Task: estimate the r²SCAN+rVV10 result for the (111) surface of YSn3 (Pm-3m) (13.3 Å film) (remark: doubtful).
Answer: mean density of states in a window of roughly ±0.2 eV centred on E_F 0.426 states/eV per atom

Task: estimate the vdW-DF-C09 result for the (001) face of FeB-type MnB (4.1 Å slab) (remark: doubtful: it includes the strain energy of another functional's geometry).
Answer: surface energy σ 3.88 J m⁻²